DFT results

trigonal lithium metaniobate, substitutional barium on the niobium site (BaNb), dopant-favourable growth limit, (Δμ_Ba, Δμ_Nb) = (-6.04, -7.72) eV with respect to the elements
functional: r²SCAN with HSE06 band edges
remark: not converged with the cell's size; not checked against measurements
formation energy at the VBM for charge state -3: 12.52 eV
ΔH_f (E_F = E_VBM + E_g/2): 4.98 eV

cubic Y2O3 (space group Ia-3), Sr on Y's site, on the 8a site with 6 O neighbours at a mean 2.28 Å, with the pure elements as reservoirs
functional: HSE06
remark: a hybrid suits this metal reservoir poorly; not checked against measurements
formation energy at the VBM for charge state +1: 4.30 eV

MgZn7Se8 (space group F-43m), interstitial Pd, an ordered alloy, in the growth that favours it most, with chemical potentials relative to the elements of -0.17 eV for Pd
functional: r²SCAN with HSE06 band edges
remark: a lower state may be missing; not checked against measurements
formation energy at the VBM for charge state +2: 0.70 eV
formation energy at the VBM for charge state +1: 0.87 eV
formation energy at the VBM for charge state 0: 1.64 eV
ΔH_f (E_F = E_VBM + E_g/2): 1.64 eV

zircon (ZrSiO₄), titanium in an interstitial position (Tiᵢ), under the most favourable growth conditions for the dopant, Δμ_Ti = -1.25 eV relative to the elemental phase
functional: r²SCAN with HSE06 band edges
remark: a lower state may be missing; not checked against measurements
formation energy at the VBM for charge state +2: -4.29 eV
formation energy at the VBM for charge state +1: 0.16 eV
formation energy at the VBM for charge state 0: 5.51 eV
formation energy at the VBM for charge state -1: 11.42 eV
formation energy at the VBM for charge state -2: 17.54 eV

InAl3P4 (space group P-43m), Ru on Al's site, an ordered alloy, in the growth that favours it most, with chemical potentials relative to the elements of -0.72 eV for Ru and -0.82 eV for Al
functional: r²SCAN with HSE06 band edges
remark: not checked against measurements
formation energy at the VBM for charge state -3: 9.78 eV
ΔH_f (E_F = E_VBM + E_g/2): 2.51 eV

GaAlSb2 (space group P-4m2), interstitial F, an ordered alloy, in the growth that favours it most, with chemical potentials relative to the elements of -5.06 eV for F
functional: r²SCAN+rVV10 with HSE06 band edges
remark: a lower state may be missing; not checked against measurements
formation energy at the VBM for charge state +1: 2.14 eV
formation energy at the VBM for charge state -1: 2.29 eV
ΔH_f (E_F = E_VBM + E_g/2): 1.74 eV

tetragonal barium metatitanate, substitutional gadolinium on the titanium site (GdTi), dopant-favourable growth limit, (Δμ_Gd, Δμ_Ti) = (-7.72, -8.88) eV with respect to the elements
functional: r²SCAN with HSE06 band edges + a polaron self-interaction correction
remark: the perfect host is probably unstable at 0 K; the guest's 4f shell is frozen; not checked against measurements
formation energy at the VBM for charge state 0: 1.76 eV

ordered GeSe₀.₂₅S₀.₇₅ (space group P-1), boron in an interstitial position (Bᵢ), ordered alloy, under the most favorable growth conditions for the defect, Δμ_B = -0.38 eV relative to the elemental phase
functional: r²SCAN+rVV10 with HSE06 band edges
remark: a lower state may be missing; not checked against measurements
formation energy at the VBM for charge state +3: 0.85 eV
formation energy at the VBM for charge state +2: 1.19 eV
formation energy at the VBM for charge state +1: 1.55 eV
formation energy at the VBM for charge state 0: 2.63 eV
formation energy at the VBM for charge state -2: 4.43 eV
formation energy at the VBM for charge state -3: 5.55 eV

alpha-aluminium trifluoride (space group R-3c), substitutional sulfur on the fluorine site (SF), dopant-favourable growth limit, (Δμ_S, Δμ_F) = (0, -4.13) eV with respect to the elements
functional: r²SCAN with HSE06 band edges
remark: an unsure finite-size correction; not checked against measurements
formation energy at the VBM for charge state +3: -6.46 eV

ordered ZnSe₀.₂₅S₀.₇₅ (space group P-43m), substitutional chlorine on the selenium site (ClSe), alloy with ordered site occupancies, growth conditions best suited to forming the defect, μ_Cl − μ_Cl(elemental) = -2.07 eV, μ_Se − μ_Se(elemental) = -1.7 eV
functional: r²SCAN with HSE06 band edges
remark: not checked against measurements
formation energy at the VBM for charge state +1: -1.32 eV
formation energy at the VBM for charge state -1: 4.84 eV
ΔH_f (E_F = E_VBM + E_g/2): 0.19 eV

GeSi3 (space group P-4m2), Zr on Ge's site, an ordered alloy, in the growth that favours it most, with chemical potentials relative to the elements of -1.99 eV for Zr and 0 eV for Ge
functional: r²SCAN with HSE06 band edges
remark: not checked against measurements
formation energy at the VBM for charge state -1: 5.48 eV

orthorhombic Sb2Se3 (space group Pnma), interstitial Pd, in the growth that favours it most, with chemical potentials relative to the elements of -0.7 eV for Pd
functional: r²SCAN+rVV10 with HSE06 band edges
remark: a lower state may be missing; not checked against measurements
formation energy at the VBM for charge state +4: -0.63 eV
formation energy at the VBM for charge state +3: -0.32 eV
formation energy at the VBM for charge state +2: -0.05 eV
formation energy at the VBM for charge state +1: 0.73 eV
formation energy at the VBM for charge state 0: 1.11 eV
formation energy at the VBM for charge state -1: 2.26 eV

ordered Mg₀.₅Zn₀.₅Se (space group P-4m2), substitutional palladium on the zinc site (PdZn), alloy with ordered site occupancies, growth conditions best suited to forming the defect, μ_Pd − μ_Pd(elemental) = -0.26 eV, μ_Zn − μ_Zn(elemental) = -1.15 eV
functional: r²SCAN+rVV10 with HSE06 band edges
remark: not checked against measurements
formation energy at the VBM for charge state +2: 1.20 eV
formation energy at the VBM for charge state +1: 1.07 eV
formation energy at the VBM for charge state 0: 1.69 eV
formation energy at the VBM for charge state -1: 3.38 eV
formation energy at the VBM for charge state -2: 6.13 eV
ΔH_f (E_F = E_VBM + E_g/2): 1.69 eV

cubic zinc telluride, substitutional silicon on the tellurium site (SiTe), dopant-favourable growth limit, (Δμ_Si, Δμ_Te) = (0, -1.07) eV with respect to the elements
functional: r²SCAN+rVV10 with HSE06 band edges
remark: the defect may not keep this charge in a larger cell; not checked against measurements
formation energy at the VBM for charge state +2: 3.03 eV

cubic cadmium(II) telluride, substitutional oxygen on the tellurium site (OTe), dopant-favourable growth limit, (Δμ_O, Δμ_Te) = (-2.63, -1.03) eV with respect to the elements
functional: r²SCAN+rVV10 with HSE06 band edges
remark: not checked against measurements
formation energy at the VBM for charge state +2: 2.29 eV
formation energy at the VBM for charge state 0: 1.31 eV
formation energy at the VBM for charge state -1: 2.98 eV
formation energy at the VBM for charge state -2: 4.91 eV
ΔH_f (E_F = E_VBM + E_g/2): 1.31 eV

Ga3AlP4 (space group P-43m), interstitial Ar, an ordered alloy, in the growth that favours it most, with chemical potentials relative to the elements of 0 eV for Ar
functional: r²SCAN with HSE06 band edges
remark: a lower state may be missing; not checked against measurements
formation energy at the VBM for charge state +2: 4.53 eV
formation energy at the VBM for charge state +1: 5.43 eV
formation energy at the VBM for charge state 0: 5.78 eV
ΔH_f (E_F = E_VBM + E_g/2): 5.78 eV

tetragonal lead(II) titanate (space group P4mm), substitutional platinum on the titanium site (PtTi), dopant-favourable growth limit, (Δμ_Pt, Δμ_Ti) = (-0.12, -8.05) eV with respect to the elements
functional: r²SCAN with HSE06 band edges + a polaron self-interaction correction
remark: not checked against measurements
formation energy at the VBM for charge state +1: 0.82 eV

ordered AlSb₀.₁₂₅As₀.₈₇₅ (space group F-43m), substitutional carbon on the antimony site (CSb), alloy with ordered site occupancies, growth conditions best suited to forming the defect, μ_C − μ_C(elemental) = 0 eV, μ_Sb − μ_Sb(elemental) = -0.16 eV
functional: r²SCAN with HSE06 band edges + a hydrogenic model with r²SCAN's band mass
remark: not checked against measurements
formation energy at the VBM for charge state 0: 1.35 eV

Ge4Se3S (space group P-1), Te on Se's site, an ordered alloy, on the 2i site with 3 Ge neighbours at a mean 2.56 Å, in the growth that favours it most, with chemical potentials relative to the elements of -0.13 eV for Te and -0.48 eV for Se
functional: r²SCAN+rVV10 with HSE06 band edges
remark: not checked against measurements
formation energy at the VBM for charge state 0: 0.21 eV
ΔH_f (E_F = E_VBM + E_g/2): 0.21 eV